formula, symmetry, case, theory, remark, result
the gas-phase ligand exchange TaBr5 + GeH4 → TaHBr4 + GeH3Br, -, -, r2SCAN-D4//ωB97X-D3(BJ), not checked against measurements, ΔH‡(298 K) relative to separated reactants on the singlet surface 83.7 kJ/mol
rhombohedral LaAlO3, R-3c, "silicon dopant on an aluminum site neighboring a hafnium dopant on an aluminum site, charge +2, atom: O with 1 Si at 1.78 Å, 1 Hf at 2.06 Å and 4 La at 2.60 to 2.97 Å, 1.8 Å from the defect", r²SCAN, -, QTAIM atomic charge of O in the ground state -1.48 e; defect-induced change in the Bader charge on oxygen 0.07 e
amorphous Ga2O3, -, "O atom (bonded to 3 Ga; 3.43 Å from the defect) (the lower in coupling of 2 such) at interstitial H (charge -1; as H on metal; nearest metals Ga at 1.7 Å, Ga at 1.8 Å, Ga at 2.6 Å, Ga at 2.9 Å and Ga at 3.2 Å)", r²SCAN, such values missed their lab check; a learned potential made the glass; usually not the lowest form at this charge, ¹⁷O quadrupolar coupling constant C_Q 4.04 MHz; ηQ 0.31
amorphous In-Zn-O with In:Zn = 1:5, -, "O atom (neighbours Zn at 1.91 Å (which has 4 O), Zn at 1.94 Å (4 O), Zn at 1.95 Å (4 O), Zn at 2.11 Å (4 O)), defect-free, melt-quenched sample 4, broadened by 1 eV, energy scale aligned to the experimental peak of ZnO", r2SCAN with a full core hole, such values missed their lab check; a learned potential made the glass, "photon energy at which the O K-edge absorption cross section first reaches 0.25 Mb 532.02 eV; center of gravity of the O K-edge absorption from 528 to 548 eV 538.55 eV; X-ray absorption peak energy Ep (O K edge, 1st of 2 peaks) 535.5 eV; O K-edge XAS peak position (peak 2 of 2) 537.4 eV"
the reaction SiH2Cl2* → SiHCl2* + H* on Ni/Si-terminated NiSi(111) precovered with 1.9 Me-amd per nm², -, "1.54 nm² cell, Me-amd: N,N'-dimethylacetamidinate", rev-vdW-DF2, "the barrier may be too high, as the path starts above the reactants' lowest state; the layer rearranges into a higher form than its reference, and a lower one may exist; the search may have missed a lower arrangement of the layer; the saddle is mainly another motion than the bond's breaking", breaking Si-H bond distance at the TS 1.52 Å; magnitude of the TS imaginary frequency with the slab atoms held fixed 62 cm^-1; transition-state net Bader charge of the adsorbate -0.23 e; zero-point energy contribution to the forward activation barrier -0.04 eV
near-interfacial In_i defect in an a-Al2O3/a-InGa3Zn2O8 stack, -, "2.8 Å into the amorphous InGa3Zn2O8 from interface 1, bonded to 6 O at charge +3, bonded to 1 Ga + 3 O at charge +1", HSE, one site in one model; one charge is only metastable; the glass itself may hold the carrier; includes a wider rearrangement of the stack; not converged with the cell's size; this method missed its lab check, "Fermi level above the amorphous InGa3Zn2O8 VBM at which charge states +3 and +2 have equal formation energy 2.98 eV; thermodynamic transition level (+3/+2), energy below the conduction band minimum of amorphous InGa3Zn2O8 -0.12 eV; Fermi level above the amorphous Al2O3 VBM at which charge states +3 and +2 have equal formation energy 2.74 eV; thermodynamic transition level (+3/+2), energy below the conduction band minimum of amorphous Al2O3 2.70 eV"
amorphous In-Ga-O with In:Ga = 2:1, -, O atom (of those within 4 Å) whose 1s level changes most at an O vacancy (charge 0), LAK with a full core hole on r2SCAN geometries, such values missed their lab check; a learned potential made the glass; some sites may ionize in a larger cell; some sites aren't minima in HSE06; some sites include a lasting rearrangement of the glass, "O K-edge onset (σ = 0.25 Mb, 1 eV broadening, calibrated to expt. ZnO peak, avg. of 29 sites) 531.57 eV; minimum O K-edge absorption onset over 29 sites (cross-section threshold 0.25 Mb, 1 eV broadening, calibrated to the measured ZnO peak) 530.89 eV; onset energy E_onset of the O K absorption edge at 0.25 Mb (largest of 29 site values, 1 eV broadening, calibrated against the measured ZnO peak) 532.77 eV; 1σ scatter of the O K-edge XAS onset over 29 sites 0.47 eV; photon energy at which the O K-edge cross-section first reaches 0.25 Mb, averaged over the 4 sites bonded to 2 In and 1 Ga (1 eV broadening, calibrated to the measured ZnO peak) 531.19 eV; photon energy at which the O K-edge cross-section first reaches 0.25 Mb, averaged over the 6 sites bonded to 2 In and 2 Ga (1 eV broadening, calibrated to the measured ZnO peak) 531.84 eV"
adsorbed Ta(CH3)3Cl2 on the silicon-terminated (10-12) surface of TaSi2 already bearing 3.9 N(CH3)2 per square nanometer, -, slab cell with a surface area of 1.53 nm², r2SCAN+rVV10//rev-vdW-DF2, the same calculation in rev-vdW-DF2 missed its lab check on clean surfaces; it binds differently on the clean surface, change in adsorption energy relative to the clean surface (positive = weaker binding) 0.70 eV
first transition state in the aqueous oxidation of the Si-Si bond of SiHF2-SiH3 (a cluster model of silicon) by peracetic acid with HF, -, "3 further explicit waters, etchant at 1 mol/L, its parts already together, multistep oxidation; at this point: Si-O forms and 3 H transfers", ωB97M-V/SMD//B3LYP-D4, -, Wiberg bond order (WBO) of the silicon–silicon bond to the leaving group 0.94; IAO charge on the central Si atom 1.29 e; leaving-silicon IAO charge 0.33 e; bond order (Wiberg) of the nascent Si–O bond 0.27
"hydrogen-doped cubic SrTiO3 (space group Pm-3m), 1.23% O-site substitution, 6.2×10²⁰ cm⁻³", -, "periodically repeated neutral dopants, lattice constants fixed at the undoped r2SCAN values, no SOC", TASK on r2SCAN geometries, the same calculation in HSE06 missed its lab check, optical effective mass of the undoped host in the rigid-band approximation at the same electron concentration 0.748 m₀; rigid-band unscreened plasma energy of the pristine host at equal electron density 1.07 eV
α-cristobalite SiO2(101) slab terminated by 4.9 single Si–OH groups per nm² of surface, -, "etch step (*NH)SiF(CH3)2 + H2O(g) → *NH2 + SiF(CH3)2(OH)(g) (H2O breaking the last Si-N back bond), A_cell = 1.63 nm²", HSE06-D3(BJ)//r2SCAN+rVV10, r2SCAN+rVV10 missed its lab check on barriers, intrinsic activation barrier (referenced to the adsorbed reactants) 1.23 eV; TS energy relative to isolated reactants 0.69 eV; backward barrier from the surface-bound products 1.32 eV
rock salt MgO, -, "titanium dopant on a magnesium site neighboring a boron dopant on a magnesium site, charge 0, spin 3/2, about C1 symmetry, nucleus: Ti with 6 O at 2.08 to 2.26 Å, part of the defect and with the most spin", r2SCAN on HSE06 geometries, a state with opposed spins is lower; the ground state is unsure, integrated spin magnetization in the atom's Voronoi volume 1.659 electrons
bare amorphous InGaZnO4, -, "etch step *In + *OH + HCl(g) → *In-Cl + H2O(g) (HCl turning OH into H2O, with its Cl going to In; once the site has reacted with 1 HCl), 1.16 nm² cell", HSE06-D3(BJ)//r2SCAN+rVV10, not checked against measurements; one patch of a glass that a learned potential made; other bonds change too; the path doesn't form the gaseous product; the reference surface relaxed to a lower form, backward barrier from the adsorbed product state 1.27 eV
amorphous InGaZnO_x (In/Ga/Zn molar ratio 1/3/2), -, "Ga atom (bonded to 4 O; 3.32 Å from the defect) at interstitial H (charge -1; as H on metal; nearest metals Ga at 1.8 Å, In at 1.9 Å, Ga at 3.1 Å, Ga at 3.3 Å and Ga at 3.3 Å)", r²SCAN, "not checked against measurements; a learned potential made the glass; usually not the lowest form at this charge; includes a lasting rearrangement of the glass; without the cell's charged background, about 0.2 eV higher per unit of positive charge; with the core hole its sign may differ", "Ga 1s binding energy shift in the initial-state approximation, relative to the Ga mean in the pristine film 0.48 eV; ΔEB(Ga 1s, initial state) with respect to the same site in the defect-free cell -0.07 eV"
a-GeS2, -, "reaction S-S + HCl → S-Cl + H-S of one molecule with one S-S bond, at one 2.06 Å bond picked as typical, with the attacked S bonded to 1 S and 1 Ge, and the leaving S to 1 S and 1 Ge at an angle of 100° to the bond, in the product", r2SCAN+rVV10, a learned potential made the glass; the molecule splits at another bond first, Bader charge on the attacked S atom -0.09 e; Bader charge of the leaving sulfur -0.37 e; net atomic charge of the molecule's Cl from Bader analysis -0.28 e; Bader charge on the transferred H atom 0.05 e
reaction Hf(HN(CH3)2)(N(CH3)2)Cp(NH)* → Hf(N(CH3)2)Cp(NH)* + HN(CH3)2* on Hf/N-terminated HfN(100), -, -, harmonic transition-state theory on r2SCAN+rVV10//rev-vdW-DF2, the same calculation in rev-vdW-DF2 missed its lab check on barriers, "log10 of the forward rate coefficient in s⁻¹ at 200 °C 11.1; log10 of the forward rate coefficient in s⁻¹ at 300 °C 11.5; log10 of the forward rate coefficient in s⁻¹ at 400 °C 11.8; log10 kb (s⁻¹ per site, unit coverages) at 300 °C 1.3"